Computed values

## Co2 N2 Nb1 in #12
r2SCAN+rVV10 results
theoretical density: 7.66 g cm⁻³
ΔE vs. competing phases: 327 meV atom⁻¹
atomisation energy per atom: 5.55 eV/atom
N(E_F): 0.32 per eV per atom

## Ca2 O6 Sn1 Tc1 in #14
HSE results
volume: 11.9 Å³/atom

## Mo1 Se4 Tl2 in #189
r²SCAN results
volume: 28.7 Å³/atom

## C5 Hf1 W4(0001) surface in #194
r²SCAN results
surface formation energy: 4.11 J m⁻²

## Fe1 Mn1 Ru2 in #40, double counting: fixed, bands: pbesol, kelvin: 600
PBEsol+DMFT at 600 K with a fixed double counting, paramagnetic results
theoretical paramagnetic-phase band gap from dynamical mean-field theory: 0.0 eV
m*/m_DFT from DMFT: 2.21
γ_DMFT per f.u.: 27.4 mJ/(mol K²)
DMFT long-time local moment along one axis in the paramagnetic state, maximum over sites: 1.53 μB
largest instantaneous local magnetic moment along one axis from DMFT: 2.65 μB

## Cs1 F22 H6 N1 Si2 Sr1 in #1, start: r²SCAN
GW (G0W0@r2SCAN) results
theoretical electronic band gap: 10.81 eV

## Fe1 O2 in #122
r²SCAN results
current spin polarization along the optimal direction: 0.00 %
max. AM spin splitting: 0.10 eV
altermagnetic (AM) stabilisation energy ΔE = min(E_non-AM) − min(E_AM): 92.8 meV per magnetic atom

## Cr1 N4 Si2 in #227
r²SCAN results
ΔE_f: -0.77 eV/atom

## CuMg2AlTe4 in I-4, (101) surface
r²SCAN results
surface formation energy: 0.50 J m⁻²

## Bi1 Fe1 O3(10-10) surface in #185
r2SCAN+rVV10 results
surface formation energy: 0.51 J m⁻²

## NaMnNbO3 in P3m1
r2SCAN+U results
theoretical density: 5.29 g cm⁻³
ΔE vs. competing phases: 76 meV atom⁻¹

## F1 Fe1 O1 in #194
r2SCAN+U results
magnetization allowing for noncollinear spins: 0.00 T
resultant moment per magnetic site with spin orientations relaxed: 0.00 μB

## Sn2IrO6 in P21/c
r2SCAN+rVV10 results
ΔE_f: -1.59 eV/atom

## Ge1 Mn1 Ni1 Si1 Ti2 in #31
r2SCAN+rVV10 results
ΔE_f: -0.68 eV/atom

## SnPO3Cl3 in C2/m
HSE results
theoretical smallest direct band-gap energy E_g,dir: 4.78 eV

## Bi1 F1 O1 in #82
r²SCAN results
theoretical density: 8.36 g cm⁻³
atomisation energy per atom: 3.85 eV/atom
observed: Bi1 F1 O1 (zavaritskite, P4/nmm): density 9 g/cm³ (measured specific gravity)

## Ga1 N3 Zn3 in #160
r²SCAN results
elastic shear modulus: 75 GPa
Young's modulus E: 194 GPa

## C2 Mn1 O6 Sr1 in #2
r2SCAN+U results
theoretical density: 3.63 g cm⁻³
ΔE vs. competing phases: 18 meV atom⁻¹

## Ir1 O6 Ru1 Te1 in #4
r2SCAN+rVV10 results
theoretical density: 7.82 g cm⁻³
ΔE vs. competing phases: 58 meV atom⁻¹
atomisation energy per atom: 4.83 eV/atom
N(E_F): 0.15 per eV per atom

## KLiMgTe2 in I-4m2
G0W0 with the Bethe-Salpeter equation (from r2SCAN) results
lowest zero-momentum exciton energy E_X (G0W0/BSE): 3.83 eV
theoretical exciton binding energy E_b accounted for in the optical band gap: 0.24 eV

## Ca1 Cu4 O6 in #2
r2SCAN+U+rVV10 results
volume: 11.8 Å³/atom

## Bi1 Sc2 Te1(10-10) surface in #194
r²SCAN results
surface formation energy: 0.63 J m⁻²

## Ca4 Si2 Sr1 in #15
r²SCAN results
remark: the magnetic order is undecided
maximum local moment m_max: 0.09 μB
net magnetization: 0.10 T
abs(P(E_F)): 56 %

## Ba1 Fe1 Te3 in #14
r²SCAN results
theoretical density: 5.76 g cm⁻³
ΔE vs. competing phases: 93 meV atom⁻¹
atomisation energy per atom: 3.52 eV/atom